Computed values

gaseous GaMeF2, name: difluoro(methyl)gallium
functional: G0W0@ωB97X-D3(BJ)//ωB97X-D3(BJ)
remark: not checked against measurements
electron binding energy of occupied level 2, numbered downward from the highest with degenerate levels taken together: 14.1 eV
electron binding energy of occupied level 3, numbered downward from the highest with degenerate levels taken together: 14.7 eV
electron binding energy of occupied level 4, numbered downward from the highest with degenerate levels taken together: 15.3 eV
electron binding energy of occupied level 5, numbered downward from the highest with degenerate levels taken together: 15.6 eV
electron binding energy of occupied level 6, numbered downward from the highest with degenerate levels taken together: 16.8 eV
electron binding energy of occupied level 7, numbered downward from the highest with degenerate levels taken together: 23.4 eV

amorphous In-Ga-Zn oxide (In:Ga:Zn = 2:1:2), nearest metal to an H on metal at interstitial H (charge -1)
functional: HSE06 ΔSCF on r2SCAN geometries
remark: not checked against measurements; a learned potential made the glass; without the cell's charged background, about 0.2 eV higher per unit of positive charge; some sites include a lasting rearrangement of the glass; most sites probably have a lower form
ΔBE(Zn 2p) vs. the defect-free film's Zn mean, avg. of the 12 sites bonded to 3 O + 1 H: -0.05 eV
ΔBE(Zn 2p) vs. the defect-free film's Zn mean, avg. of the 4 sites bonded to 4 O + 1 H: -0.25 eV